* CaGeB2O6 in C2/c: r2SCAN shifted to the HSE06 gap photon energy at which the direct absorption coefficient reaches 1 μm⁻¹ 6.88 eV, computed offset of the absorption onset above the band gap 0.39 eV, photon energy at which the direct absorption coefficient reaches 10 μm⁻¹ 7.18 eV, direct absorption coefficient at 589 nm 0.00 per μm, theoretical maximum power conversion efficiency of a 0.5 μm thick solar cell from direct absorption 0.0 %
* HoSrTlCl6 in P-31c: r2SCAN+rVV10 shifted to the HSE06 gap (remark: 4f levels left out) photon energy at which the direct absorption coefficient reaches 1 μm⁻¹ 5.62 eV, computed offset of the absorption onset above the band gap 0.21 eV, photon energy at which the direct absorption coefficient reaches 10 μm⁻¹ 5.83 eV, direct absorption coefficient at 589 nm 0.00 per μm, theoretical maximum power conversion efficiency of a 0.5 μm thick solar cell from direct absorption 0.0 %
* C17H14N4OS in P-1: r2SCAN+rVV10 shifted to the HSE06 gap photon energy at which the direct absorption coefficient reaches 1 μm⁻¹ 3.54 eV, computed offset of the absorption onset above the band gap 0.08 eV, photon energy at which the direct absorption coefficient reaches 10 μm⁻¹ 3.55 eV, direct absorption coefficient at 589 nm 0.00 per μm, theoretical maximum power conversion efficiency of a 0.5 μm thick solar cell from direct absorption 1.1 %
* C7H5MgNO5 in P21/c: r2SCAN+rVV10 shifted to the HSE06 gap photon energy at which the direct absorption coefficient reaches 1 μm⁻¹ 4.64 eV, computed offset of the absorption onset above the band gap 0.07 eV, photon energy at which the direct absorption coefficient reaches 10 μm⁻¹ 4.91 eV, direct absorption coefficient at 589 nm 0.00 per μm, theoretical maximum power conversion efficiency of a 0.5 μm thick solar cell from direct absorption 0.0 %
* NiMgF4 in Cmmm: r2SCAN+U shifted to the HSE06 gap photon energy at which the direct absorption coefficient reaches 1 μm⁻¹ 6.78 eV, computed offset of the absorption onset above the band gap 0.42 eV, photon energy at which the direct absorption coefficient reaches 10 μm⁻¹ 6.98 eV, direct absorption coefficient at 589 nm 0.00 per μm, theoretical maximum power conversion efficiency of a 0.5 μm thick solar cell from direct absorption 0.0 %
* HgMgBaF6 in Imma: r2SCAN shifted to the HSE06 gap photon energy at which the direct absorption coefficient reaches 1 μm⁻¹ 5.21 eV, computed offset of the absorption onset above the band gap 0.64 eV, photon energy at which the direct absorption coefficient reaches 10 μm⁻¹ 5.76 eV, direct absorption coefficient at 589 nm 0.00 per μm, theoretical maximum power conversion efficiency of a 0.5 μm thick solar cell from direct absorption 0.0 %
* TlZnMoF6 in Imma: r2SCAN+U shifted to the HSE06 gap photon energy at which the direct absorption coefficient reaches 1 μm⁻¹ 3.36 eV, computed offset of the absorption onset above the band gap 0.14 eV, photon energy at which the direct absorption coefficient reaches 10 μm⁻¹ 5.15 eV, direct absorption coefficient at 589 nm 0.00 per μm, theoretical maximum power conversion efficiency of a 0.5 μm thick solar cell from direct absorption 1.3 %
* Lu2Li4O5 in Cmmm: r2SCAN shifted to the HSE06 gap photon energy at which the direct absorption coefficient reaches 1 μm⁻¹ 4.56 eV, computed offset of the absorption onset above the band gap 0.14 eV, photon energy at which the direct absorption coefficient reaches 10 μm⁻¹ 5.75 eV, direct absorption coefficient at 589 nm 0.00 per μm, theoretical maximum power conversion efficiency of a 0.5 μm thick solar cell from direct absorption 0.0 %
* Mn2P2O7 in P21/c: r2SCAN+U shifted to the HSE06 gap photon energy at which the direct absorption coefficient reaches 1 μm⁻¹ 6.00 eV, computed offset of the absorption onset above the band gap 0.86 eV, photon energy at which the direct absorption coefficient reaches 10 μm⁻¹ 7.57 eV, direct absorption coefficient at 589 nm 0.00 per μm, theoretical maximum power conversion efficiency of a 0.5 μm thick solar cell from direct absorption 0.0 %
* Fe(SeO4)F in P-1: r2SCAN+U shifted to the HSE06 gap photon energy at which the direct absorption coefficient reaches 1 μm⁻¹ 4.09 eV, computed offset of the absorption onset above the band gap 0.08 eV, photon energy at which the direct absorption coefficient reaches 10 μm⁻¹ 4.27 eV, direct absorption coefficient at 589 nm 0.00 per μm, theoretical maximum power conversion efficiency of a 0.5 μm thick solar cell from direct absorption 0.0 %
* (VO)2(SeO3)2·5H2O in C2/c: r2SCAN+U+rVV10 shifted to the HSE06 gap photon energy at which the direct absorption coefficient reaches 1 μm⁻¹ 4.06 eV, computed offset of the absorption onset above the band gap 0.26 eV, photon energy at which the direct absorption coefficient reaches 10 μm⁻¹ 5.76 eV, direct absorption coefficient at 589 nm 0.00 per μm, theoretical maximum power conversion efficiency of a 0.5 μm thick solar cell from direct absorption 0.1 %
* HfHg3Se2Cl6 in P21/c: r2SCAN+rVV10 shifted to the HSE06 gap photon energy at which the direct absorption coefficient reaches 1 μm⁻¹ 4.17 eV, computed offset of the absorption onset above the band gap 0.18 eV, photon energy at which the direct absorption coefficient reaches 10 μm⁻¹ 4.37 eV, direct absorption coefficient at 589 nm 0.00 per μm, theoretical maximum power conversion efficiency of a 0.5 μm thick solar cell from direct absorption 0.0 %
* dicalcium silicate in P21/m: r2SCAN shifted to the HSE06 gap photon energy at which the direct absorption coefficient reaches 1 μm⁻¹ 6.44 eV, computed offset of the absorption onset above the band gap 0.45 eV, photon energy at which the direct absorption coefficient reaches 10 μm⁻¹ 7.39 eV, direct absorption coefficient at 589 nm 0.00 per μm, theoretical maximum power conversion efficiency of a 0.5 μm thick solar cell from direct absorption 0.0 %
* RbB3N2H12 in P21/c: r2SCAN shifted to the HSE06 gap photon energy at which the direct absorption coefficient reaches 1 μm⁻¹ 7.61 eV, computed offset of the absorption onset above the band gap 0.10 eV, photon energy at which the direct absorption coefficient reaches 10 μm⁻¹ 7.94 eV, direct absorption coefficient at 589 nm 0.00 per μm, theoretical maximum power conversion efficiency of a 0.5 μm thick solar cell from direct absorption 0.0 %
* K2Li2ThS4 in C2/m: r2SCAN shifted to the HSE06 gap photon energy at which the direct absorption coefficient reaches 1 μm⁻¹ 3.80 eV, computed offset of the absorption onset above the band gap 0.30 eV, photon energy at which the direct absorption coefficient reaches 10 μm⁻¹ 4.23 eV, direct absorption coefficient at 589 nm 0.00 per μm, theoretical maximum power conversion efficiency of a 0.5 μm thick solar cell from direct absorption 0.4 %
* BeBiF5 in C2/c: r2SCAN shifted to the HSE06 gap photon energy at which the direct absorption coefficient reaches 1 μm⁻¹ 5.86 eV, computed offset of the absorption onset above the band gap 0.09 eV, photon energy at which the direct absorption coefficient reaches 10 μm⁻¹ 5.89 eV, direct absorption coefficient at 589 nm 0.00 per μm, theoretical maximum power conversion efficiency of a 0.5 μm thick solar cell from direct absorption 0.0 %
* AgZrO5P in C2/c: r2SCAN shifted to the HSE06 gap photon energy at which the direct absorption coefficient reaches 1 μm⁻¹ 5.11 eV, computed offset of the absorption onset above the band gap 0.40 eV, photon energy at which the direct absorption coefficient reaches 10 μm⁻¹ 5.41 eV, direct absorption coefficient at 589 nm 0.00 per μm, theoretical maximum power conversion efficiency of a 0.5 μm thick solar cell from direct absorption 0.0 %
* Mg(ClO4)2·4H2O in C2/m: r2SCAN+rVV10 shifted to the HSE06 gap photon energy at which the direct absorption coefficient reaches 1 μm⁻¹ 8.41 eV, computed offset of the absorption onset above the band gap 0.77 eV, photon energy at which the direct absorption coefficient reaches 10 μm⁻¹ 9.49 eV, direct absorption coefficient at 589 nm 0.00 per μm, theoretical maximum power conversion efficiency of a 0.5 μm thick solar cell from direct absorption 0.0 %
* NpIn2TlBr6 in R3: r2SCAN+rVV10 shifted to the HSE06 gap photon energy at which the direct absorption coefficient reaches 1 μm⁻¹ 3.41 eV, computed offset of the absorption onset above the band gap 0.25 eV, photon energy at which the direct absorption coefficient reaches 10 μm⁻¹ 4.44 eV, direct absorption coefficient at 589 nm 0.00 per μm, theoretical maximum power conversion efficiency of a 0.5 μm thick solar cell from direct absorption 1.2 %
* CdMgS2 in I-42d: r2SCAN shifted to the HSE06 gap photon energy at which the direct absorption coefficient reaches 1 μm⁻¹ 3.26 eV, computed offset of the absorption onset above the band gap 0.04 eV, photon energy at which the direct absorption coefficient reaches 10 μm⁻¹ 4.22 eV, direct absorption coefficient at 589 nm 0.00 per μm, theoretical maximum power conversion efficiency of a 0.5 μm thick solar cell from direct absorption 2.4 %
* C18H26N4O10S2 in P-1: r2SCAN+rVV10 shifted to the HSE06 gap photon energy at which the direct absorption coefficient reaches 1 μm⁻¹ 4.05 eV, computed offset of the absorption onset above the band gap 0.07 eV, photon energy at which the direct absorption coefficient reaches 10 μm⁻¹ 4.13 eV, direct absorption coefficient at 589 nm 0.00 per μm, theoretical maximum power conversion efficiency of a 0.5 μm thick solar cell from direct absorption 0.0 %
* CaBa3Ge2O6 in P-3m1: r2SCAN shifted to the HSE06 gap photon energy at which the direct absorption coefficient reaches 1 μm⁻¹ 3.11 eV, computed offset of the absorption onset above the band gap 0.12 eV, photon energy at which the direct absorption coefficient reaches 10 μm⁻¹ 3.34 eV, direct absorption coefficient at 589 nm 0.00 per μm, theoretical maximum power conversion efficiency of a 0.5 μm thick solar cell from direct absorption 3.2 %
* Ca3Cr3P4O16 in P-1: r2SCAN+U shifted to the HSE06 gap photon energy at which the direct absorption coefficient reaches 1 μm⁻¹ 4.62 eV, computed offset of the absorption onset above the band gap 0.08 eV, photon energy at which the direct absorption coefficient reaches 10 μm⁻¹ 6.97 eV, direct absorption coefficient at 589 nm 0.00 per μm, theoretical maximum power conversion efficiency of a 0.5 μm thick solar cell from direct absorption 0.0 %
* 12R-FeLiRb2F6: r2SCAN+U shifted to the HSE06 gap photon energy at which the direct absorption coefficient reaches 1 μm⁻¹ 5.75 eV, computed offset of the absorption onset above the band gap 0.91 eV, photon energy at which the direct absorption coefficient reaches 10 μm⁻¹ 6.29 eV, direct absorption coefficient at 589 nm 0.00 per μm, theoretical maximum power conversion efficiency of a 0.5 μm thick solar cell from direct absorption 0.0 %
* NH4FeS2O8 in R3: r2SCAN+U+rVV10 shifted to the HSE06 gap photon energy at which the direct absorption coefficient reaches 1 μm⁻¹ 3.83 eV, computed offset of the absorption onset above the band gap 0.09 eV, photon energy at which the direct absorption coefficient reaches 10 μm⁻¹ 3.91 eV, direct absorption coefficient at 589 nm 0.00 per μm, theoretical maximum power conversion efficiency of a 0.5 μm thick solar cell from direct absorption 0.2 %
* SrInF5 in C2/c: r2SCAN shifted to the HSE06 gap photon energy at which the direct absorption coefficient reaches 1 μm⁻¹ 7.69 eV, computed offset of the absorption onset above the band gap 0.35 eV, photon energy at which the direct absorption coefficient reaches 10 μm⁻¹ 8.33 eV, direct absorption coefficient at 589 nm 0.00 per μm, theoretical maximum power conversion efficiency of a 0.5 μm thick solar cell from direct absorption 0.0 %
* Fe3MnCa4O10 in P21/c: r2SCAN+U shifted to the HSE06 gap photon energy at which the direct absorption coefficient reaches 1 μm⁻¹ 3.18 eV, computed offset of the absorption onset above the band gap 0.53 eV, photon energy at which the direct absorption coefficient reaches 10 μm⁻¹ 3.99 eV, direct absorption coefficient at 589 nm 0.00 per μm, theoretical maximum power conversion efficiency of a 0.5 μm thick solar cell from direct absorption 3.7 %
* CsK(SH)2 in Pm: r2SCAN+rVV10 shifted to the HSE06 gap photon energy at which the direct absorption coefficient reaches 1 μm⁻¹ 4.26 eV, computed offset of the absorption onset above the band gap 0.05 eV, photon energy at which the direct absorption coefficient reaches 10 μm⁻¹ 5.06 eV, direct absorption coefficient at 589 nm 0.00 per μm, theoretical maximum power conversion efficiency of a 0.5 μm thick solar cell from direct absorption 0.0 %
* Sn2PdSr2O8 in C2/m: r2SCAN shifted to the HSE06 gap photon energy at which the direct absorption coefficient reaches 1 μm⁻¹ 3.92 eV, computed offset of the absorption onset above the band gap 0.09 eV, photon energy at which the direct absorption coefficient reaches 10 μm⁻¹ 4.14 eV, direct absorption coefficient at 589 nm 0.00 per μm, theoretical maximum power conversion efficiency of a 0.5 μm thick solar cell from direct absorption 0.1 %
* ScMnLiF6 in P-31c: r2SCAN+U shifted to the HSE06 gap photon energy at which the direct absorption coefficient reaches 1 μm⁻¹ 6.47 eV, computed offset of the absorption onset above the band gap 0.02 eV, photon energy at which the direct absorption coefficient reaches 10 μm⁻¹ 6.55 eV, direct absorption coefficient at 589 nm 0.00 per μm, theoretical maximum power conversion efficiency of a 0.5 μm thick solar cell from direct absorption 0.0 %
* sodium hexachloropalladate(IV) in P21/c: r2SCAN shifted to the HSE06 gap photon energy at which the direct absorption coefficient reaches 1 μm⁻¹ 2.84 eV, computed offset of the absorption onset above the band gap 0.12 eV, photon energy at which the direct absorption coefficient reaches 10 μm⁻¹ 2.96 eV, direct absorption coefficient at 589 nm 0.00 per μm, theoretical maximum power conversion efficiency of a 0.5 μm thick solar cell from direct absorption 6.4 %
* C10H8O3 in P-1: r2SCAN+rVV10 shifted to the HSE06 gap photon energy at which the direct absorption coefficient reaches 1 μm⁻¹ 3.96 eV, computed offset of the absorption onset above the band gap 0.21 eV, photon energy at which the direct absorption coefficient reaches 10 μm⁻¹ 4.10 eV, direct absorption coefficient at 589 nm 0.00 per μm, theoretical maximum power conversion efficiency of a 0.5 μm thick solar cell from direct absorption 0.1 %